Relaxed structures from a DFT study of Ag on Zr's site in ZrO2 (P21/c)

They can include metastable forms and reference structures, such as a clean host or a free molecule. Learned potentials proposed many of the starting structures, and made any amorphous part.

A periodic cell (AgO96Zr47, charge -2, net moment 1 μB), relaxed in HSE06:
144
Lattice="-4.2917 -10.4497 -5.2508 4.2917 -10.4497 5.2508 -11.1685 5.2249 5.2802" pbc="T T T"
Zr -3.379 -10.22 -3.73
O -4.942 -9.104 -2.755
O -4.49 -11.785 -2.49
O -4.49 -6.578 -2.505
O -2.629 -14.797 -1.82
O -2.626 -9.566 -1.82
O -7.756 -9.537 -1.824
O -2.625 -4.345 -1.814
Zr -6.054 -10.664 -1.512
Zr -6.056 -5.453 -1.527
Zr -3.817 -13.286 -1.088
Zr -8.982 -8.06 -1.093
Zr -3.816 -8.057 -1.092
O -2.09 -17.406 -0.804
O -7.25 -12.151 -0.776
O -2.094 -12.19 -0.816
O -12.406 -6.955 -0.782
O -2.095 -6.953 -0.79
O -7.263 -6.938 -0.782
O -0.213 -19.627 -0.131
O -5.386 -14.402 -0.108
O -0.242 -14.416 -0.134
O -10.547 -9.166 -0.105
O -5.368 -9.181 -0.133
O -0.229 -9.178 -0.123
O -10.541 -3.958 -0.107
O -5.365 -3.977 -0.115
O -0.236 -3.958 -0.099
O -4.919 -11.728 0.138
O -10.089 -6.492 0.139
O -4.918 -6.506 0.107
O -3.049 -13.969 0.797
O -8.214 -8.734 0.797
O -3.049 -8.729 0.82
O -13.357 -3.487 0.833
O -8.204 -3.526 0.81
O -3.045 -3.487 0.807
Zr -1.331 -18.068 1.094
Zr -1.324 -12.86 1.094
Zr -6.504 -12.83 1.127
Zr -11.645 -7.616 1.122
Zr -6.507 -7.599 1.106
Zr -1.339 -7.613 1.109
Zr -11.63 -2.374 1.118
Zr -6.5 -2.384 1.119
Zr -1.338 -2.382 1.111
Zr -4.254 -15.468 1.531
Zr 0.92 -15.446 1.523
Zr 0.922 -10.238 1.534
Zr -9.411 -5.004 1.545
Zr -4.261 -4.995 1.533
Zr 0.907 -4.999 1.529
Zr -4.25 0.227 1.542
Zr -4.227 -10.253 1.55
Zr -9.388 -10.226 1.553
O -2.523 -16.576 1.832
O -2.496 -11.369 1.792
O -12.836 -6.101 1.845
O -2.532 -6.108 1.83
O -2.527 -0.886 1.845
O -7.694 -11.344 1.854
O -7.76 -6.155 1.858
O -7.685 -0.912 1.855
O -5.812 -14.336 2.517
O -0.658 -14.344 2.506
O -10.972 -9.109 2.521
O -5.869 -9.143 2.451
O -0.657 -9.108 2.513
O -10.978 -3.883 2.526
O -0.648 -3.865 2.513
O -5.813 -3.834 2.512
O -5.796 1.336 2.535
O -0.178 -11.815 2.747
O -0.196 -6.566 2.743
O -5.448 -6.416 2.654
O -5.369 -17.02 2.765
O -10.511 -11.796 2.771
O -5.358 -11.81 2.759
O -10.531 -6.573 2.772
O -10.525 -1.355 2.775
O -5.341 -1.32 2.77
O -3.485 -14.807 3.428
O -3.478 -9.779 3.445
O -8.65 -9.561 3.45
O 1.67 -9.555 3.427
O -8.651 -4.324 3.441
O -3.484 -4.321 3.427
O -8.639 -14.772 3.46
O -8.674 0.845 3.512
Zr -6.93 -15.895 3.737
Zr -12.076 -10.677 3.748
Zr -1.754 -10.696 3.732
Ag -4.472 -7.976 3.714
Zr -1.759 -5.44 3.739
Zr -6.937 -0.216 3.742
Zr -6.878 -10.618 3.784
Zr -6.936 -5.45 3.766
Zr -12.078 -5.446 3.755
Zr -12.065 -0.218 3.757
Zr -9.811 -13.272 4.178
Zr -4.672 -13.29 4.164
Zr 0.485 -13.289 4.163
Zr -9.832 -8.062 4.178
Zr 0.462 -8.055 4.168
Zr -9.835 -2.833 4.174
Zr -4.678 -2.82 4.155
Zr -9.837 2.385 4.182
O -2.914 -12.251 4.446
O 2.195 -12.168 4.464
O -8.106 -12.149 4.491
O -8.151 -6.946 4.471
O -2.846 -6.939 4.475
O -8.12 -1.727 4.48
O -1.077 -9.2 5.146
O -6.253 -3.882 5.124
O -6.42 -9.278 5.281
O -5.741 -11.752 5.386
O -10.936 -11.714 5.401
O -0.621 -11.732 5.397
O -10.95 -6.488 5.397
O -0.577 -6.488 5.384
O -5.922 -6.355 5.447
O -10.94 -1.265 5.405
O -5.793 -1.242 5.392
O -10.943 3.961 5.413
O 1.254 -8.736 6.048
O -9.116 -8.697 6.093
O -9.069 -3.502 6.076
O -3.922 -3.491 6.058
O -9.081 1.743 6.1
O -3.892 -8.751 6.243
Zr -7.305 -7.635 6.338
Zr -2.272 -7.638 6.354
Zr -7.348 -2.388 6.364
Zr -5.116 -10.183 6.774
Zr -5.127 -4.995 6.782
O -8.545 -11.335 7.114
O -8.553 -6.119 7.12
O -3.399 -6.081 7.095
O -8.544 -0.881 7.099
O -6.682 -9.092 7.839
O -6.677 -3.877 7.77
O -6.21 -6.568 8.044
Zr -7.783 -5.452 8.991

A periodic cell (AgO96Zr47, net moment 1 μB), relaxed in HSE06:
144
Lattice="-4.2917 -10.4497 -5.2508 4.2917 -10.4497 5.2508 -11.1685 5.2249 5.2802" pbc="T T T"
Zr -3.355 -10.184 -3.695
O -4.946 -9.103 -2.741
O -4.503 -11.804 -2.49
O -4.509 -6.572 -2.493
O -2.625 -14.763 -1.835
O -7.767 -9.554 -1.838
O -2.612 -9.54 -1.826
O -2.655 -4.385 -1.81
Zr -6.057 -10.676 -1.525
Zr -6.072 -5.45 -1.518
Zr -3.817 -13.275 -1.09
Zr -8.97 -8.062 -1.086
Zr -3.823 -8.051 -1.083
O -2.109 -17.384 -0.794
O -7.254 -12.166 -0.793
O -2.106 -12.156 -0.785
O -2.104 -6.953 -0.781
O -12.422 -6.934 -0.774
O -7.264 -6.935 -0.774
O -0.203 -19.51 -0.106
O -5.378 -14.41 -0.118
O -0.223 -14.377 -0.124
O -10.54 -9.176 -0.1
O -5.38 -9.188 -0.118
O -0.232 -9.174 -0.114
O -10.525 -3.954 -0.103
O -5.397 -3.969 -0.115
O -0.229 -3.94 -0.129
O -4.931 -11.722 0.136
O -10.085 -6.497 0.148
O -4.93 -6.502 0.128
O -3.052 -13.953 0.801
O -8.196 -8.742 0.791
O -3.051 -8.732 0.808
O -13.346 -3.507 0.801
O -8.197 -3.517 0.813
O -3.07 -3.509 0.792
Zr -1.335 -18.03 1.114
Zr -6.513 -12.848 1.109
Zr -1.344 -12.837 1.103
Zr -11.659 -7.61 1.119
Zr -6.496 -7.621 1.112
Zr -1.342 -7.6 1.104
Zr -1.36 -2.453 1.119
Zr -11.64 -2.393 1.119
Zr -6.486 -2.399 1.115
Zr -4.256 -15.445 1.536
Zr 0.927 -15.45 1.526
Zr -4.245 -10.234 1.534
Zr 0.873 -10.192 1.505
Zr -4.255 -5.016 1.535
Zr 0.924 -4.991 1.517
Zr -4.25 0.221 1.534
Zr -9.409 -10.213 1.551
Zr -9.402 -5.006 1.553
O -2.546 -16.558 1.842
O -2.528 -11.341 1.843
O -2.535 -6.116 1.836
O -2.528 -0.901 1.797
O -7.696 -11.344 1.855
O -7.707 -6.152 1.884
O -12.85 -6.114 1.87
O -7.676 -0.9 1.851
O -5.807 -14.324 2.515
O -0.666 -14.333 2.502
O -10.966 -9.082 2.532
O -5.799 -9.104 2.512
O -0.636 -9.092 2.517
O -10.969 -3.89 2.528
O -5.812 -3.89 2.513
O -0.668 -3.891 2.501
O -5.812 1.344 2.52
O -0.201 -11.798 2.738
O -5.352 -6.567 2.737
O -5.344 -17.019 2.767
O -5.358 -11.789 2.765
O -10.501 -11.712 2.791
O -10.515 -6.561 2.785
O -0.204 -6.563 2.755
O -10.502 -1.362 2.772
O -5.353 -1.345 2.76
O -8.609 -14.781 3.44
O -3.482 -14.772 3.427
O -3.469 -9.563 3.428
O -8.606 -9.501 3.429
O -8.636 -4.325 3.448
O -3.477 -4.332 3.416
O -8.631 0.907 3.434
O 1.627 -9.655 3.451
Zr -6.923 -15.899 3.738
Zr -6.92 -10.673 3.733
Zr -1.765 -10.677 3.739
Zr -6.911 -5.436 3.748
Zr -1.766 -5.448 3.735
Zr -6.917 -0.222 3.748
Zr -12.077 -10.651 3.759
Zr -12.068 -5.445 3.758
Zr -12.077 -0.228 3.755
Zr -9.816 -13.278 4.115
Zr 0.439 -13.308 4.128
Zr -4.654 -8.052 4.146
Zr -9.85 2.413 4.116
Zr -4.677 -13.285 4.166
Zr -9.832 -8.056 4.196
Zr 0.477 -8.047 4.174
Zr -9.818 -2.824 4.178
Zr -4.672 -2.848 4.175
O 2.226 -12.333 4.334
Ag 3.091 -10.601 4.387
O -8.11 -12.15 4.475
O -2.959 -12.168 4.475
O -2.944 -6.956 4.456
O -8.114 -1.712 4.465
O -8.154 -6.886 4.564
O -6.228 -9.178 5.14
O -1.082 -9.19 5.144
O -6.251 -3.958 5.126
O -5.758 -6.5 5.318
O -10.95 -11.688 5.409
O -5.781 -11.718 5.393
O -0.623 -11.733 5.374
O -10.949 -6.471 5.41
O -0.626 -6.504 5.385
O -10.948 -1.254 5.401
O -5.782 -1.261 5.395
O -10.995 4.009 5.427
O 1.258 -8.738 6.043
O -3.905 -3.521 6.041
O -9.044 -8.747 6.086
O -3.912 -8.735 6.053
O -9.099 -3.452 6.103
O -9.09 1.752 6.066
Zr -7.232 -7.685 6.369
Zr -2.209 -7.609 6.373
Zr -7.338 -2.379 6.386
Zr -5.084 -10.251 6.798
O -8.478 -6.062 6.759
Zr -5.162 -5.025 6.827
O -8.55 -11.367 7.119
O -3.368 -6.106 7.089
O -8.538 -0.866 7.11
O -6.539 -3.741 7.707
O -6.683 -9.185 7.777
O -6.107 -6.69 7.878

A periodic cell (AgO96Zr47, charge +2, net moment 1 μB), relaxed in HSE06:
144
Lattice="-4.2917 -10.4497 -5.2508 4.2917 -10.4497 5.2508 -11.1685 5.2249 5.2802" pbc="T T T"
Zr -3.349 -10.199 -3.654
O -4.939 -9.077 -2.754
O -4.495 -11.782 -2.476
O -4.5 -6.539 -2.481
O -2.593 -4.282 -1.858
O -2.623 -14.797 -1.825
O -7.764 -9.54 -1.83
O -2.608 -9.536 -1.805
Zr -6.07 -10.666 -1.498
Zr -6.063 -5.435 -1.5
Zr -3.809 -13.289 -1.085
Zr -8.962 -8.055 -1.082
Zr -3.824 -8.038 -1.08
O -2.1 -17.424 -0.797
O -7.264 -12.151 -0.763
O -2.097 -12.178 -0.79
O -12.391 -6.959 -0.774
O -7.259 -6.927 -0.767
O -2.118 -6.909 -0.776
O -0.194 -19.903 -0.188
O -5.379 -14.412 -0.107
O -0.212 -14.439 -0.123
O -10.531 -9.178 -0.101
O -5.375 -9.174 -0.113
O -0.252 -9.178 -0.123
O -10.545 -3.954 -0.101
O -0.214 -3.97 -0.132
O -5.34 -3.933 -0.136
O -4.925 -11.72 0.143
O -10.076 -6.491 0.147
O -4.935 -6.48 0.149
O -3.018 -3.46 0.735
O -3.049 -13.963 0.803
O -8.197 -8.745 0.803
O -3.052 -8.714 0.809
O -13.403 -3.476 0.834
O -8.19 -3.524 0.794
Zr -1.384 -18.05 1.131
Zr -6.488 -12.837 1.118
Zr -1.352 -12.847 1.104
Zr -11.623 -7.62 1.125
Zr -6.496 -7.612 1.127
Zr -1.357 -7.588 1.105
Zr -11.646 -2.386 1.125
Zr -6.482 -2.394 1.102
Zr -1.354 -2.387 1.148
Zr 0.902 -15.471 1.528
Zr -4.259 -15.445 1.545
Zr -9.393 -10.234 1.539
Zr -4.243 -10.223 1.537
Zr 0.821 -10.204 1.477
Zr -9.393 -5 1.546
Zr -4.246 -4.982 1.527
Zr 0.889 -5.006 1.529
Zr -4.244 0.219 1.534
O -2.539 -16.575 1.849
O -2.516 -11.333 1.838
O -2.539 -6.09 1.837
O -7.674 -0.912 1.848
O -7.695 -11.36 1.862
O -12.827 -6.115 1.875
O -7.698 -6.138 1.879
O -2.534 -0.902 1.857
O -5.816 -14.335 2.521
O -0.645 -14.315 2.511
O -10.967 -9.131 2.524
O -5.806 -9.104 2.521
O -0.625 -9.089 2.52
O -10.969 -3.884 2.527
O -5.81 -3.882 2.508
O -0.66 -3.864 2.509
O -5.808 1.336 2.52
O -0.191 -11.78 2.741
O -5.372 -17.014 2.761
O -10.522 -11.852 2.759
O -5.356 -11.793 2.765
O -10.508 -6.584 2.775
O -5.354 -6.551 2.782
O -0.221 -6.548 2.761
O -10.517 -1.342 2.769
O -5.342 -1.345 2.752
O -8.648 -14.766 3.412
O -3.477 -14.77 3.419
O -8.63 -9.551 3.433
O 1.61 -9.6 3.409
O -3.471 -9.545 3.428
O -8.635 -4.322 3.435
O -3.464 -4.288 3.394
O -8.61 0.869 3.435
Zr -12.077 -10.688 3.742
Zr -6.928 -10.685 3.738
Zr -1.774 -10.672 3.744
Zr -1.785 -5.433 3.739
Zr -6.893 -0.226 3.738
Zr -6.925 -15.901 3.751
Zr -12.068 -5.459 3.756
Zr -6.932 -5.445 3.756
Zr -12.078 -0.219 3.757
Zr 0.488 -13.257 4.109
Zr -9.833 -13.311 4.19
Zr -4.679 -13.288 4.166
Zr -9.83 -8.076 4.173
Zr -4.669 -8.058 4.161
Zr 0.448 -8.01 4.196
Zr -9.842 -2.834 4.164
Zr -4.677 -2.829 4.164
Zr -9.788 2.336 4.163
O 2.378 -12.068 4.434
O -8.134 -12.178 4.484
O -2.963 -12.161 4.471
O -8.136 -6.921 4.531
O -2.97 -6.924 4.482
O -8.13 -1.716 4.474
O -6.249 -9.181 5.146
O -1.101 -9.175 5.144
O -6.237 -3.958 5.156
O -10.964 -11.787 5.41
O -5.795 -11.724 5.392
O -0.612 -11.717 5.366
O -10.942 -6.496 5.402
O -5.791 -6.517 5.442
O -0.627 -6.507 5.386
O -10.946 -1.279 5.406
O -5.796 -1.268 5.38
O -10.712 3.789 5.599
O 1.23 -8.727 6.048
O -3.903 -3.529 6.046
O -9.057 -8.74 6.066
O -3.911 -8.744 6.056
O -9.083 -3.527 6.06
O -9.078 1.734 6.076
Zr -7.396 -2.371 6.333
Zr -7.329 -7.691 6.358
Zr -2.206 -7.63 6.372
Zr -5.082 -10.255 6.786
Zr -5.082 -5.006 6.788
O -8.552 -11.341 7.114
O -8.566 -6.128 7.105
O -3.426 -6.145 7.114
O -8.561 -0.888 7.099
O -6.626 -9.102 7.768
O -6.779 -3.913 7.782
O -6.279 -6.514 8.135
Ag -7.855 -5.339 8.746

A periodic cell (AgO96Zr47, charge +1), relaxed in HSE06:
144
Lattice="-4.2917 -10.4497 -5.2508 4.2917 -10.4497 5.2508 -11.1685 5.2249 5.2802" pbc="T T T"
Zr -3.381 -10.299 -3.731
O -4.937 -9.102 -2.776
O -4.493 -6.556 -2.49
O -4.508 -11.773 -2.434
O -2.597 -4.296 -1.859
O -2.61 -14.792 -1.822
O -2.617 -9.568 -1.827
O -7.765 -9.536 -1.833
Zr -6.07 -10.667 -1.499
Zr -6.052 -5.441 -1.505
Zr -3.812 -13.292 -1.084
Zr -8.956 -8.055 -1.082
Zr -3.806 -8.07 -1.112
O -2.106 -17.413 -0.788
O -2.097 -12.183 -0.785
O -7.271 -12.145 -0.755
O -12.407 -6.937 -0.754
O -7.255 -6.924 -0.765
O -2.11 -6.926 -0.788
O -0.229 -19.814 -0.203
O -5.38 -14.412 -0.105
O -0.208 -14.431 -0.122
O -10.512 -9.176 -0.105
O -5.368 -9.17 -0.121
O -0.253 -9.179 -0.128
O -10.544 -3.959 -0.102
O -0.221 -3.99 -0.114
O -5.349 -3.926 -0.137
O -10.071 -6.495 0.145
O -4.925 -6.471 0.141
O -4.932 -11.722 0.161
O -3.007 -3.453 0.716
O -3.048 -13.967 0.807
O -8.183 -8.748 0.804
O -3.047 -8.724 0.797
O -13.403 -3.518 0.815
O -8.192 -3.522 0.798
Zr -1.363 -18.073 1.121
Zr -6.489 -12.839 1.124
Zr -1.349 -12.848 1.105
Zr -11.624 -7.635 1.125
Zr -6.48 -7.605 1.121
Zr -1.358 -7.587 1.102
Zr -11.663 -2.397 1.122
Zr -6.487 -2.386 1.107
Zr -1.277 -2.348 1.121
Zr 0.905 -15.467 1.526
Zr -9.384 -10.234 1.541
Zr -4.243 -10.222 1.536
Zr 0.815 -10.203 1.473
Zr -9.396 -5.006 1.547
Zr -4.226 -4.955 1.505
Zr 0.907 -5.004 1.53
Zr -4.234 0.214 1.535
Zr -4.248 -15.451 1.551
O -2.525 -11.338 1.841
O -2.534 -6.085 1.828
O -2.534 -16.584 1.852
O -7.693 -11.365 1.872
O -12.806 -6.132 1.874
O -7.694 -6.138 1.875
O -7.688 -0.905 1.855
O -2.527 -0.894 1.853
O -5.812 -14.335 2.523
O -0.644 -14.32 2.507
O -10.953 -9.138 2.529
O -5.803 -9.104 2.522
O -0.632 -9.087 2.514
O -10.966 -3.887 2.526
O -5.804 -3.875 2.502
O -0.637 -3.857 2.513
O -5.809 1.341 2.516
O -0.204 -11.777 2.738
O -5.371 -17.014 2.764
O -10.515 -11.849 2.758
O -5.357 -11.792 2.777
O -10.493 -6.588 2.78
O -5.35 -6.551 2.776
O -0.224 -6.549 2.766
O -10.522 -1.341 2.776
O -5.354 -1.337 2.755
O -8.644 -14.764 3.402
O -3.473 -14.772 3.425
O 1.6 -9.587 3.403
O -8.62 -9.548 3.438
O -3.466 -9.538 3.422
O -8.627 -4.317 3.429
O -3.46 -4.278 3.386
O -8.623 0.903 3.435
Zr -12.07 -10.692 3.748
Zr -1.775 -10.672 3.744
Zr -12.081 -5.461 3.742
Zr -6.925 -5.445 3.747
Zr -1.782 -5.424 3.732
Zr -6.922 -0.203 3.739
Zr -6.928 -15.905 3.753
Zr -6.925 -10.689 3.754
Zr -12.075 -0.221 3.759
Zr 0.5 -13.252 4.116
Zr -9.842 -13.321 4.189
Zr -4.68 -13.289 4.172
Zr -9.824 -8.072 4.175
Zr -4.668 -8.055 4.159
Zr 0.448 -8.004 4.198
Zr -9.843 -2.836 4.164
Zr -4.679 -2.82 4.161
Zr -9.845 2.404 4.238
O 2.303 -12.051 4.41
O -8.137 -12.177 4.491
O -2.971 -12.154 4.476
O -8.132 -6.913 4.534
O -2.969 -6.917 4.476
O -8.139 -1.706 4.482
O -1.101 -9.172 5.139
O -6.235 -3.958 5.148
O -6.248 -9.176 5.157
O -10.958 -11.772 5.405
O -5.802 -11.724 5.404
O -0.626 -11.712 5.369
O -10.943 -6.497 5.404
O -5.783 -6.515 5.429
O -0.629 -6.503 5.39
O -10.943 -1.287 5.411
O -5.801 -1.265 5.384
O -10.778 3.768 5.601
O -3.906 -8.744 6.046
O 1.226 -8.723 6.048
O -3.903 -3.529 6.041
O -9.052 -8.737 6.07
O -9.078 -3.539 6.051
O -9.007 1.649 6.062
Zr -7.392 -2.372 6.336
Zr -7.323 -7.679 6.368
Zr -2.205 -7.63 6.371
Zr -5.092 -10.233 6.812
Zr -5.086 -5.008 6.784
O -8.556 -11.349 7.112
O -8.579 -6.133 7.107
O -3.425 -6.148 7.116
O -8.567 -0.924 7.127
O -6.647 -9.085 7.789
O -6.772 -3.912 7.774
O -6.288 -6.501 8.094
Ag -7.87 -5.332 8.749

A periodic cell (AgO96Zr47, charge +1), relaxed in HSE06:
144
Lattice="-4.2917 -10.4497 -5.2508 4.2917 -10.4497 5.2508 -11.1685 5.2249 5.2802" pbc="T T T"
Zr -3.357 -10.183 -3.698
O -4.946 -9.1 -2.738
O -4.504 -11.801 -2.489
O -4.507 -6.567 -2.49
O -7.752 -9.53 -1.854
O -2.631 -14.769 -1.836
O -2.614 -9.536 -1.828
O -2.651 -4.394 -1.805
Zr -6.05 -10.667 -1.526
Zr -6.073 -5.448 -1.516
Zr -3.825 -13.278 -1.09
Zr -8.967 -8.059 -1.081
Zr -3.826 -8.05 -1.079
O -2.115 -17.399 -0.795
O -2.12 -12.162 -0.783
O -7.251 -12.143 -0.773
O -2.103 -6.96 -0.777
O -12.429 -6.927 -0.767
O -7.291 -6.89 -0.722
O -0.2 -19.516 -0.106
O -5.385 -14.411 -0.113
O -0.234 -14.391 -0.124
O -10.536 -9.165 -0.094
O -5.383 -9.183 -0.111
O -0.219 -9.185 -0.111
O -5.386 -3.969 -0.114
O -10.524 -3.948 -0.098
O -0.224 -3.947 -0.125
O -4.928 -11.721 0.143
O -4.932 -6.505 0.129
O -10.09 -6.491 0.161
O -3.054 -13.971 0.794
O -8.181 -8.763 0.778
O -3.047 -8.739 0.809
O -8.169 -3.565 0.798
O -13.341 -3.508 0.799
O -3.059 -3.501 0.781
Zr -1.337 -18.038 1.116
Zr -6.507 -12.843 1.123
Zr -1.369 -12.839 1.116
Zr -11.664 -7.607 1.119
Zr -6.498 -7.621 1.125
Zr -1.341 -7.605 1.108
Zr -1.351 -2.452 1.118
Zr -11.636 -2.398 1.12
Zr -6.478 -2.402 1.104
Zr -4.259 -15.453 1.537
Zr 0.93 -15.462 1.54
Zr -4.248 -10.232 1.538
Zr 0.869 -10.193 1.469
Zr -4.229 -5.017 1.521
Zr 0.92 -4.995 1.519
Zr -4.244 0.22 1.531
Zr -9.407 -10.201 1.557
Zr -9.401 -5.011 1.572
O -2.526 -6.115 1.834
O -2.528 -0.909 1.798
O -2.559 -16.586 1.859
O -2.538 -11.352 1.857
O -7.707 -11.338 1.882
O -12.854 -6.114 1.872
O -7.671 -0.919 1.861
O -7.76 -6.247 2.023
O -5.806 -14.327 2.521
O -0.662 -14.334 2.503
O -10.979 -9.092 2.542
O -5.794 -9.096 2.523
O -0.629 -9.106 2.499
O -10.954 -3.903 2.532
O -5.811 -3.902 2.514
O -0.67 -3.89 2.502
O -5.809 1.34 2.518
O -0.184 -11.795 2.727
O -5.335 -6.549 2.727
O -5.355 -17.019 2.771
O -5.366 -11.788 2.773
O -10.5 -11.713 2.795
O -10.528 -6.577 2.803
O -0.205 -6.572 2.758
O -10.499 -1.37 2.775
O -5.344 -1.351 2.758
O -8.613 -14.78 3.432
O -3.471 -14.758 3.41
O 1.654 -9.678 3.392
O -3.462 -9.559 3.43
O -8.587 -9.416 3.443
O -8.595 -4.28 3.43
O -3.471 -4.322 3.41
O -8.618 0.907 3.435
Zr -6.925 -15.896 3.742
Zr -6.926 -10.674 3.739
Zr -1.761 -10.68 3.738
Zr -6.842 -5.354 3.719
Zr -1.759 -5.449 3.741
Zr -12.099 -10.675 3.757
Zr -12.088 -5.449 3.758
Zr -12.076 -0.242 3.768
Zr -6.902 -0.219 3.756
Zr -9.817 -13.281 4.117
Zr 0.447 -13.306 4.121
Zr -4.645 -8.047 4.142
Zr -9.841 2.407 4.13
Zr -4.675 -13.295 4.167
Zr -9.929 -8.089 4.202
Zr 0.484 -8.071 4.158
Zr -9.804 -2.817 4.181
Zr -4.64 -2.827 4.182
O 2.251 -12.343 4.281
Ag 3.101 -10.608 4.376
O -2.963 -12.163 4.488
O -8.121 -12.133 4.486
O -2.954 -6.945 4.462
O -8.108 -1.7 4.479
O -8.346 -6.632 4.791
O -1.08 -9.192 5.134
O -6.223 -3.931 5.13
O -6.244 -9.166 5.15
O -5.813 -6.514 5.284
O -10.958 -11.691 5.415
O -5.779 -11.716 5.396
O -0.617 -11.736 5.366
O -10.987 -6.485 5.412
O -0.628 -6.513 5.384
O -10.947 -1.262 5.404
O -5.772 -1.243 5.401
O -10.993 4.006 5.429
O 1.271 -8.766 6.013
O -3.921 -8.737 6.05
O -3.895 -3.519 6.049
O -9.054 -8.71 6.099
O -8.416 -6.066 6.117
O -9.096 -3.447 6.111
O -9.089 1.748 6.064
Zr -7.192 -7.761 6.408
Zr -2.209 -7.61 6.376
Zr -7.33 -2.37 6.389
Zr -5.059 -10.274 6.807
Zr -5.164 -5.024 6.825
O -8.543 -11.361 7.122
O -3.387 -6.119 7.096
O -8.542 -0.872 7.115
O -6.545 -3.75 7.703
O -6.665 -9.203 7.795
O -6.153 -6.691 7.871

A periodic cell (AgO96Zr47, charge -1), relaxed in HSE06:
144
Lattice="-4.2917 -10.4497 -5.2508 4.2917 -10.4497 5.2508 -11.1685 5.2249 5.2802" pbc="T T T"
Zr -3.352 -10.186 -3.693
O -4.946 -9.106 -2.74
O -4.504 -11.805 -2.49
O -4.508 -6.576 -2.497
O -2.627 -14.764 -1.834
O -7.777 -9.567 -1.821
O -2.61 -9.543 -1.825
O -2.659 -4.381 -1.818
Zr -6.058 -10.675 -1.522
Zr -6.07 -5.449 -1.522
Zr -3.817 -13.276 -1.09
Zr -8.973 -8.06 -1.087
Zr -3.813 -8.05 -1.082
O -2.106 -17.386 -0.796
O -7.25 -12.175 -0.805
O -2.112 -12.149 -0.789
O -7.249 -6.957 -0.798
O -2.096 -6.957 -0.784
O -12.406 -6.937 -0.78
O -0.202 -19.512 -0.104
O -5.378 -14.41 -0.12
O -0.239 -14.39 -0.13
O -10.543 -9.178 -0.105
O -5.378 -9.185 -0.115
O -0.216 -9.179 -0.126
O -10.522 -3.955 -0.106
O -5.4 -3.968 -0.119
O -0.234 -3.943 -0.123
O -4.933 -11.719 0.135
O -10.076 -6.495 0.141
O -4.924 -6.502 0.123
O -3.055 -13.946 0.803
O -8.207 -8.722 0.806
O -3.044 -8.736 0.806
O -13.348 -3.505 0.804
O -8.208 -3.488 0.82
O -3.074 -3.521 0.804
Zr -1.336 -18.031 1.114
Zr -6.515 -12.848 1.104
Zr -1.334 -12.833 1.093
Zr -11.659 -7.609 1.113
Zr -6.495 -7.617 1.107
Zr -1.313 -7.631 1.11
Zr -1.366 -2.451 1.125
Zr -11.64 -2.388 1.12
Zr -6.493 -2.382 1.113
Zr -4.256 -15.441 1.534
Zr 0.921 -15.447 1.513
Zr 1.007 -10.277 1.54
Zr -9.408 -10.221 1.545
Zr -4.244 -10.231 1.538
Zr -9.401 -5 1.542
Zr -4.253 -5.024 1.537
Zr 0.925 -4.989 1.513
Zr -4.254 0.225 1.538
O -2.538 -16.543 1.831
O -7.687 -11.339 1.836
O -2.529 -11.338 1.839
O -7.674 -6.096 1.814
O -2.529 -6.131 1.835
O -7.685 -0.878 1.839
O -2.532 -0.896 1.807
O -12.846 -6.111 1.866
O -5.801 -14.317 2.513
O -0.671 -14.34 2.496
O -10.965 -9.077 2.523
O -5.808 -9.103 2.51
O -0.624 -9.1 2.531
O -10.969 -3.88 2.522
O -5.806 -3.881 2.505
O -0.668 -3.894 2.505
O -5.814 1.351 2.522
O -0.208 -11.817 2.741
O -5.35 -6.573 2.735
O -5.335 -17.017 2.765
O -5.356 -11.784 2.767
O -10.501 -11.714 2.785
O -10.509 -6.552 2.767
O -0.199 -6.565 2.754
O -10.509 -1.35 2.775
O -5.363 -1.339 2.757
O -8.6 -14.776 3.445
O -3.487 -14.779 3.436
O -8.634 -9.561 3.428
O -3.475 -9.557 3.43
O -3.48 -4.34 3.419
O -8.647 0.912 3.431
O 1.605 -9.65 3.519
O -8.65 -4.345 3.453
Zr -6.918 -15.895 3.735
Zr -6.92 -10.666 3.74
Zr -1.753 -10.661 3.724
Zr -6.921 -5.453 3.735
Zr -1.772 -5.457 3.729
Zr -6.934 -0.217 3.738
Zr -12.076 -10.652 3.758
Zr -12.054 -5.442 3.766
Zr -12.078 -0.22 3.754
Zr -9.814 -13.278 4.114
Zr 0.435 -13.312 4.133
Zr -9.859 2.429 4.107
Zr -4.674 -13.272 4.167
Zr -9.812 -8.054 4.172
Zr -4.682 -8.056 4.163
Zr 0.466 -8.046 4.175
Zr -4.681 -2.851 4.17
Zr -9.826 -2.831 4.183
O 2.204 -12.334 4.398
Ag 3.09 -10.605 4.394
O -8.081 -6.993 4.405
O -8.103 -12.162 4.469
O -2.953 -12.166 4.464
O -2.955 -6.955 4.459
O -8.116 -1.714 4.457
O -6.223 -9.194 5.138
O -6.256 -3.955 5.119
O -1.09 -9.183 5.153
O -5.78 -6.48 5.327
O -10.945 -11.694 5.404
O -5.783 -11.722 5.397
O -0.625 -11.723 5.375
O -10.944 -6.495 5.389
O -0.63 -6.497 5.383
O -10.94 -1.259 5.403
O -5.781 -1.262 5.386
O -10.988 4.004 5.427
O -3.906 -3.513 6.037
O -9.064 -8.751 6.058
O -3.915 -8.722 6.061
O 1.244 -8.717 6.071
O -9.073 -3.46 6.104
O -9.091 1.758 6.069
Zr -7.336 -7.576 6.392
Zr -2.212 -7.604 6.37
Zr -7.333 -2.382 6.38
Zr -5.118 -10.218 6.793
Zr -5.16 -5.028 6.828
O -8.547 -6.136 6.931
O -8.552 -11.361 7.112
O -3.346 -6.083 7.079
O -8.535 -0.861 7.102
O -6.53 -3.737 7.707
O -6.713 -9.148 7.778
O -6.033 -6.674 7.887
